Calculated properties

We ran r²SCAN + Kubo-Greenwood on PBEsol geometries on randomly distributed substitutional H on N sites in Ta$_2$N (P$\bar{3}$m1) (3.0 per 100 lattice sites, or 9% of the N sites, atoms at rest, averaged over directions) (remark: not checked against measurements) and found that its residual resistivity ρ$_0$ is 37.6 μΩ cm and its ratio of residual resistivity ρ$_0$ to defect content is 12 μΩ cm per % of sites.
When randomly distributed H interstitials in CuAl$_2$ (I4/mcm) (11.9 per 100 lattice sites, atoms at rest, averaged over directions) is calculated with r²SCAN + Kubo-Greenwood on PBEsol geometries (remark: not checked against measurements), the residual resistivity ρ$_0$ is 22.8 μΩ cm and the ratio of residual resistivity ρ$_0$ to defect content is 1.9 μΩ cm per % of sites.
We ran r²SCAN + Kubo-Greenwood on PBEsol geometries on site-exchange disorder in W$_5$Si$_3$ (I4/mcm) (long-range order parameter 0.76, where 1 is ordered and 0 random, atoms at rest, averaged over directions) (remark: not checked against measurements; spin-orbit coupling, which is left out, would probably raise it) and found that its residual resistivity ρ$_0$ is 152 μΩ cm.
When randomly distributed substitutional Al on Ir sites in IrAl (Pm$\bar{3}$m) (2.8 per 100 lattice sites, or 6% of the Ir sites, atoms at rest, averaged over directions) is calculated with r²SCAN + Kubo-Greenwood on PBEsol geometries (remark: not checked against measurements; over 15% unsure, as the sampled cells differ; the extrapolation to zero broadening is over 20% unsure; spin-orbit coupling, which is left out, would probably raise it), the residual resistivity ρ$_0$ is 46.9 μΩ cm and the ratio of residual resistivity ρ$_0$ to defect content is 17 μΩ cm per % of sites.
When randomly distributed substitutional Si on Pd sites in Pd$_2$Si (P$\bar{6}$2m) (12.2 per 100 lattice sites, or 18% of the Pd sites, atoms at rest, averaged over directions) is calculated with LDA + Kubo-Greenwood on PBEsol geometries (remark: not checked against measurements; part may come from the host's own distortion; the lattice partly rebuilt itself on relaxing; a cell changed shape, which a film might not allow), the residual resistivity ρ$_0$ is 156 μΩ cm and the ratio of residual resistivity ρ$_0$ to defect content is 13 μΩ cm per % of sites.
We ran r²SCAN + Kubo-Greenwood on PBEsol geometries on randomly placed interstitial O atoms in Al3Sc (Pm-3m) (5.8 per 100 lattice sites, atoms at rest, averaged over directions) (remark: not checked against measurements) and found that its residual resistivity ρ$_0$ is 84.6 μΩ cm and its ratio of residual resistivity ρ$_0$ to defect content is 15 μΩ cm per % of sites.
We ran r²SCAN + Kubo-Greenwood on PBEsol geometries on non-crystalline Al$_2$Sc (melt-quenched, atoms at rest) (remark: this method missed its lab check on glasses; a learned potential made the glass) and found that its residual resistivity is 134 μΩ cm.
When randomly distributed H interstitials in CoSi$_2$ (Fm$\bar{3}$m) (12.1 per 100 lattice sites, atoms at rest, averaged over directions) is calculated with PBEsol + Kubo-Greenwood (remark: not checked against measurements; not fully relaxed), the residual resistivity ρ$_0$ is 15.5 μΩ cm and the ratio of residual resistivity ρ$_0$ to defect content is 1.3 μΩ cm per % of sites.
We ran PBEsol + Kubo-Greenwood on amorphous Mo54Si36O10 (melt-quenched, atoms at rest) (remark: the same calculation in r2SCAN missed its lab check on glasses; a learned potential made the glass) and found that its residual resistivity is 188 μΩ cm.
We ran LDA + Kubo-Greenwood on PBEsol geometries on random vacancies on the Si sublattice of IrSi (Pnma) (12.0 per 100 lattice sites, or 24% of the Si sites, atoms at rest, averaged over directions) (remark: not checked against measurements; part may come from the host's own distortion; a cell changed shape, which a film might not allow) and found that its residual resistivity ρ$_0$ is 173 μΩ cm and its ratio of residual resistivity ρ$_0$ to defect content is 14 μΩ cm per % of sites.
When randomly distributed substitutional H on C sites in TiC (Fm$\bar{3}$m) (5.8 per 100 lattice sites, or 12% of the C sites, atoms at rest, averaged over directions) is calculated with r²SCAN + Kubo-Greenwood on PBEsol geometries (remark: not checked against measurements), the residual resistivity ρ$_0$ is 199 μΩ cm and the ratio of residual resistivity ρ$_0$ to defect content is 34 μΩ cm per % of sites.
We ran LDA + Kubo-Greenwood on PBEsol geometries on randomly distributed substitutional Ti on Si sites in Ti$_5$Si$_3$ (P6$_3$/mcm) (6.2 per 100 lattice sites, or 17% of the Si sites, atoms at rest, averaged over directions) (remark: not checked against measurements; may be somewhat high, as the method gives the perfect crystal a resistivity too; the host has few or slow carriers, so it may be off severalfold) and found that its residual resistivity ρ$_0$ is 168 μΩ cm and its ratio of residual resistivity ρ$_0$ to defect content is 27 μΩ cm per % of sites.
When randomly distributed substitutional S on N sites in HfN (Fm$\bar{3}$m) (2.9 per 100 lattice sites, or 6% of the N sites, atoms at rest, averaged over directions) is calculated with r²SCAN + Kubo-Greenwood on PBEsol geometries (remark: not checked against measurements), the residual resistivity ρ$_0$ is 9.4 μΩ cm and the ratio of residual resistivity ρ$_0$ to defect content is 3.3 μΩ cm per % of sites.
When random vacancies on the Si sublattice of ZrSi$_2$ (Cmcm) (2.9 per 100 lattice sites, or 4% of the Si sites, atoms at rest, averaged over directions) is calculated with LDA + Kubo-Greenwood on PBEsol geometries (remark: not checked against measurements), the residual resistivity ρ$_0$ is 144 μΩ cm and the ratio of residual resistivity ρ$_0$ to defect content is 49 μΩ cm per % of sites.
When randomly distributed H interstitials in WSi$_2$ (I4/mmm) (5.8 per 100 lattice sites, atoms at rest, averaged over directions) is calculated with LDA + Kubo-Greenwood on PBEsol geometries (remark: not checked against measurements; the extrapolation to zero broadening is over 20% unsure; the host has few or slow carriers, so it may be off severalfold; functionals differ widely on it), the residual resistivity ρ$_0$ is 10.2 μΩ cm and the ratio of residual resistivity ρ$_0$ to defect content is 1.8 μΩ cm per % of sites.
When randomly distributed B interstitials in Al (Fm$\bar{3}$m) (12.0 per 100 lattice sites, atoms at rest, averaged over directions) is calculated with PBEsol + Kubo-Greenwood (remark: not checked against measurements), the residual resistivity ρ$_0$ is 26.9 μΩ cm and the ratio of residual resistivity ρ$_0$ to defect content is 2.2 μΩ cm per % of sites.
When random vacancies on the Si sublattice of TiSi (Pnma) (3.1 per 100 lattice sites, or 6% of the Si sites, atoms at rest, averaged over directions) is calculated with PBEsol + Kubo-Greenwood (remark: not checked against measurements; may be somewhat high, as the method gives the perfect crystal a resistivity too; the host has few or slow carriers, so it may be off severalfold), the residual resistivity ρ$_0$ is 142 μΩ cm and the ratio of residual resistivity ρ$_0$ to defect content is 45 μΩ cm per % of sites.
When amorphous Mo80N20 (melt-quenched, atoms at rest) is calculated with LDA + Kubo-Greenwood on PBEsol geometries (remark: the same calculation in r2SCAN missed its lab check on glasses; a learned potential made the glass), the residual resistivity is 119 μΩ cm.
We ran r²SCAN + Kubo-Greenwood on PBEsol geometries on site-exchange disorder in RhAl (Pm$\bar{3}$m) (long-range order parameter 0.91, where 1 is ordered and 0 random, atoms at rest, averaged over directions) (remark: not checked against measurements) and found that its residual resistivity ρ$_0$ is 167 μΩ cm.
When randomly distributed substitutional Ni on Al sites in Ni$_2$Al$_3$ (P$\bar{3}$m1) (12.0 per 100 lattice sites, or 20% of the Al sites, atoms at rest, averaged over directions) is calculated with r²SCAN + Kubo-Greenwood on PBEsol geometries (remark: not checked against measurements), the residual resistivity ρ$_0$ is 70.3 μΩ cm and the ratio of residual resistivity ρ$_0$ to defect content is 5.9 μΩ cm per % of sites.
We ran r²SCAN + Kubo-Greenwood on PBEsol geometries on randomly placed Ti vacancies in Al2Ti (Cmmm) (6.2 per 100 lattice sites, or 19% of the Ti sites, atoms at rest, averaged over directions) (remark: not checked against measurements) and found that its residual resistivity ρ$_0$ is 136 μΩ cm and its ratio of residual resistivity ρ$_0$ to defect content is 22 μΩ cm per % of sites.
We ran LDA + Kubo-Greenwood on PBEsol geometries on random vacancies on the Si sublattice of CaSi (Cmcm) (6.2 per 100 lattice sites, or 12% of the Si sites, atoms at rest, averaged over directions) (remark: not checked against measurements; the host has few or slow carriers, so it may be off severalfold) and found that its residual resistivity ρ$_0$ is 240 μΩ cm and its ratio of residual resistivity ρ$_0$ to defect content is 38 μΩ cm per % of sites.
When randomly distributed substitutional Cu on Ru sites in RuAl (Pm$\bar{3}$m) (6.1 per 100 lattice sites, or 12% of the Ru sites, atoms at rest, averaged over directions) is calculated with r²SCAN + Kubo-Greenwood on PBEsol geometries (remark: not checked against measurements), the residual resistivity ρ$_0$ is 25.9 μΩ cm and the ratio of residual resistivity ρ$_0$ to defect content is 4.2 μΩ cm per % of sites.
We ran LDA + Kubo-Greenwood on PBEsol geometries on randomly placed Zr vacancies in ZrSi (Cmcm) (6.2 per 100 lattice sites, or 12% of the Zr sites, atoms at rest, averaged over directions) (remark: not checked against measurements) and found that its residual resistivity ρ$_0$ is 186 μΩ cm and its ratio of residual resistivity ρ$_0$ to defect content is 30 μΩ cm per % of sites.